With PBEsol, we obtain for CSi2N4 [P21/m] (+2% uniaxial strain along [010]) (remark: doubtful) a softest optical mode frequency at q = 0 (negative if unstable) of -255.4 1/cm.
With PBEsol, we obtain for W2Mo2Ru3Rh [Pm] a DOS within ~0.2 eV of E_F of 0.798 states/eV per atom.
Calculations on Sr2OCl2 [Cmmm] (on the lattice of Ba2OCl2) with PBEsol yield a calculated direct band gap of 3.409 eV.
With PBE, we obtain for MgFeO2 [P4/mmm] a cell volume per atom of 10.3 Å^3/atom.
Calculations on SiWO5 [I4mm] (at 3 GPa) with revPBE yield a calculated band gap of 1.56 eV.
With PBEsol, we obtain for Y₂ScAlO₆ [P6̄m2, hexagonal] a softest optical mode frequency at q = 0 (negative if unstable) of 101.7 1/cm, a direction-averaged optical dielectric constant of 4.084, a long-wavelength refractive index n_∞ averaged over polarisation directions of 2.021 and a birefringence (n_e − n_o) of -0.018.
Calculations on Pb₄SeTe₃ [R3̄m, rhombohedral] (uniaxial [112̄0] strain of +3%) with HSE06 yield a calculated band gap of 0.99 eV.
With PBEsol, we obtain for Cu₂ScAlO₄ [P2/m, monoclinic] (remark: doubtful) a direction-averaged hole mass m_h (harmonic mean) of 1.227 mₑ.
With MACE-MPA-0 (machine-learned potential), we obtain for InAl₃O₆ [Pm, monoclinic] an E_form of -2.56 eV atom⁻¹.
Calculations on In₂CS [P3m1, trigonal] with PBE+D3(BJ) yield a softest optical mode frequency at q = 0 (negative if unstable) of 62.83 1/cm.
Calculations on InGaNAs [R3m, rhombohedral] with MS2 yield a DOS within ~0.2 eV of E_F of 0.302 states/eV per atom.
With PBEsol, we obtain for LaTa₃O₉ [C2/m, monoclinic] (uniaxial [010] strain of -1%) a strain energy per atom of 1.014 meV/atom and a uniaxial stress (+ tensile, − compressive) of -2.104 GPa.
Calculations on PZT 50/50 [Amm2, orthorhombic] with PBEsol yield a cell volume per atom of 13.5 Å^3/atom.
With PW91, we obtain for MgZnAl₄O₈ [F4̄3m, cubic] an E_form of -2.89 eV atom⁻¹.
With GW (G0W0 from PBE), we obtain for cubic perovskite rubidium lead iodide a calculated band gap of 2.10 eV.
With PBE, we obtain for TaNbN₂ [P6̄m2, hexagonal] ((0001) in-plane biaxial strain of -1%) an out-of-plane strain normal to (0001) of 0.516 %.
With PET-OMat-S (machine-learned potential), we obtain for LaRh₂InBi [I4mm, tetragonal] a softest optical mode frequency at q = 0 (negative if unstable) of 46.48 1/cm.
With LAK, we obtain for a free-standing 2D crystal of cobalt chloride a net spin moment of 1.00 μB per atom.
Calculations on In₂GaAlO₆ [P6̄m2, hexagonal] ((0001) in-plane biaxial strain of -0.5%) with PBEsol yield a strain energy per atom of 0.551 meV/atom and an average in-plane stress (σ_xx + σ_yy)/2 (tensile > 0) of -1.559 GPa.
With HSE06, we obtain for CsBaClI₂ [Pmmm, orthorhombic] (at the lattice parameters of CsPbClI₂) a calculated band gap of 4.08 eV.
Calculations on KSrFe4As4 [C2/m] with SevenNet-l3i5 (machine-learned potential) yield an E_form of -0.45 eV atom⁻¹.
Calculations on a free-standing 2D crystal of AsSbSTe₂ (in-plane ε_xx = ε_yy = +3%) with AM05 yield a direction-averaged hole mass m_h (harmonic mean) of 0.516 mₑ.
With r²SCAN, we obtain for rock-salt TaC [Fm-3m] a DOS within ~0.2 eV of E_F of 0.304 states/eV per atom and an average Fermi velocity of 9.958 10⁵ m/s.
Calculations on NiPd [Pm3̄m, cubic] with PET-OMat-S (machine-learned potential) yield a cell volume per atom of 13.2 Å^3/atom.